Dy4Sb3 (space group I-43d); r²SCAN+rVV10; Bader volume averaged over Dy sites 19.1 Å^3; Bader volume averaged over Sb sites 37.7 Å^3